Computed values

compound, symmetry, case, functional, remark, result
non-crystalline In–Ga–Zn oxide with [In]:[Ga]:[Zn] = 5:1:6, -, "O atom (neighbours Zn at 2.00 Å (which has 4 O), In at 2.11 Å (5 O), In at 2.17 Å (5 O), In at 2.26 Å (4 O); 2.55 Å from the defect) at an O vacancy with one H 2.4 Å away (charge 0; as H on metal; the missing O was bonded to 2 In and 2 Zn; the metals nearest to the vacant site are In at 1.8 Å, In at 2.0 Å, In at 2.5 Å, Zn at 2.5 Å and Zn at 2.8 Å)", r2SCAN, not checked against measurements; a learned potential made the glass; it may ionize in a larger cell; this form is never the stable one in HSE06, A_iso(¹⁷O) -39.1 MHz; ¹⁷O HFC tensor principal value of least magnitude -30.4 MHz; intermediate-magnitude principal value of the ¹⁷O hyperfine tensor -30.8 MHz; ¹⁷O hyperfine principal value (largest in magnitude) -56.1 MHz
non-crystalline In–Ga–Zn oxide with [In]:[Ga]:[Zn] = 1:3:2, -, "Ga atom (neighbours O at 1.82, 1.86 and 1.90 Å; H at 1.60 Å; nearest metal In at 2.97 Å; 1.6 Å from the defect) at an O vacancy holding one H (charge -1; as H on metal; the missing O was bonded to 2 In, 1 Ga and 1 Zn; nearest metals Ga at 2.1 Å, In at 2.2 Å, Zn at 2.2 Å, In at 2.4 Å and Zn at 3.2 Å)", HSE06 ΔSCF on r²SCAN geometries, "not checked against measurements; a learned potential made the glass; it may ionize in a larger cell; metals trap two of the electrons, and in HSE06 such forms are almost never as stable as charge +1; without the cell's charged background, about 0.2 eV higher per unit of positive charge", "Ga 2p chemical shift in binding energy, referenced to the average of all Ga sites in the defect-free film -0.23 eV"
zircon-type ZrSiO₄, -, cerium dopant on a silicon site, DD-RSH-CAM, less sure for a partly filled d or f shell; a charge may not be stable; the carriers may be the host's own; not checked against measurements, (2+/+) CTL above the VBM 2.22 eV; (2+/+) CTL below the CBM 5.78 eV; (-/2-) CTL above the VBM 7.29 eV; (-/2-) CTL below the CBM 0.71 eV; (2-/3-) CTL above the VBM 7.40 eV; (2-/3-) CTL below the CBM 0.60 eV
bare Mo(110), -, "band of the rock of CH3 bonded to Al (the lower in wavenumber of 2 such; one mode per cell) at the reacting site after the step AlMe2(OiPr) → AlMe(OiPr)* + Me*, 1.1 nm² cell", PBEsol, such values missed their lab check in r2SCAN+rVV10; the product may have lower forms, harmonic vibrational frequency 594 cm-1
Mn_Ni substitutional defect at the NiAl(110)/Ru(0001) coincidence-lattice interface, -, "1 solute per 0.93 nm², 8:15 surface unit cell match, twist angle 30°, Ru strain -0.2% and -2.2%", r2SCAN, "this method missed its lab check; an idealized interface, with no sites tried inside the Ru; the conductor would break within itself first", "Rice-Wang strengthening energy per solute atom (positive = strengthening, negative = embrittling), solute remaining on the Ru surface 0.69 eV; ΔW_sep per unit area, solute staying with the Ru slab on separation 0.12 J/m2"
β-Si3N4, P63/m, "Mg on Si's site next to Si on N's site, charge 0, spin 1/2, on the N site with 3 Si at a mean 1.73 Å, about Cs symmetry, nucleus: N with 3 Si at 1.75 to 1.87 Å and 1 Mg at 2.18 Å, 3.17 Å from the atom with the most spin", HSE06, -, ¹⁴N Fermi contact hyperfine constant 6.20 MHz; ¹⁴N anisotropic hyperfine constant b (A∥ = a + 2b) 0.57 MHz; C_Q(¹⁴N) -1.38 MHz; EFG asymmetry parameter η 0.60; local spin population from Voronoi analysis 0.015 electrons; PAW-sphere s spin population of the atom 0.002 electrons
gas-phase protolysis Ta((CH3)3CN)(N(CH3)2)3 + N2H4 → Ta((CH3)3CN)(N(CH3)2)2(NH2NH) + HN(CH3)2, -, -, ωB97X-D3(BJ), -, 298 K reaction entropy at 1 bar 8.6 J/(mol K); ΔZPE of reaction 1.4 kJ mol⁻¹
the gas-phase ion-pair formation e⁻ + HfCl2(OiPr) → HfCl(OiPr)⁺ + Cl⁻ + e⁻, -, -, CCSD(T)//ωB97X-D3(BJ), not checked against measurements, thermodynamic threshold energy at 0 K 8.33 eV
reaction Ti(N(CH3)2)CpN* → Ti(N(CH3)2)(Cp)* + N* on N/Ti-terminated TiN(100), -, -, rev-vdW-DF2, this method puts whole depositions too far uphill, ΔE_r (each adsorbed species calculated separately) 2.50 eV
"indium zinc oxide (amorphous, 2 In per 1 Zn)", -, "O atom (bonded to 2 In and 2 Zn; 3.03 Å from the defect) at an O vacancy with one H 3.3 Å away (charge -1; as H on metal; the missing O was bonded to 3 In and 1 Zn; the metals nearest to the vacant site are In at 1.8 Å, In at 1.9 Å, In at 2.0 Å, In at 3.4 Å and In at 3.5 Å)", HSE06 on r²SCAN geometries, "such values missed their lab check; a learned potential made the glass; metals trap two of the electrons, and in HSE06 such forms are almost never as stable as charge +1", ¹⁷O quadrupolar coupling constant C_Q 1.46 MHz
[Al(C₉H₆NO)(H₂O)₄]²⁺(aq), -, "octahedral, singlet, ligand bound by 1 phenolic O and 1 ring N; ligand, in any protonation state: 8-hydroxyquinolinate", ωB97M-V/SMD//B3LYP-D4 with 12 explicit outer waters, -, net intrinsic atomic orbital charge of the outer-sphere water molecules 0.62 e
the aqueous oxidation of the Si-Ge bond of SiH2(OH)-GeH3 (a cluster model of SiGe) by peracetic acid with HF, -, "3 further explicit waters, etchant at 1 mol/L, its parts already together, a second alternative to the lowest path found, multistep oxidation", r²SCAN-D4/SMD//B3LYP-D4, this method missed its lab check; ωB97M-V's barriers for Ge and SiGe are far above those from measured etch rates, Gibbs free energy barrier at 25 °C (largest rise from the reactants or any preceding minimum) 53.4 kJ mol⁻¹